formula & space group & case & theory & total gold spin population [electrons] & total carbon spin population [electrons] & total silicon spin population [electrons] \\
\hline
3C-silicon carbide & F-43m & Au substitutional on Si, 3C phase, -2 charge state, spin-1/2 state, near-Cs symmetry & PBEsol on HSE06 geometries & 0.19 & 0.68 & 0.13 \\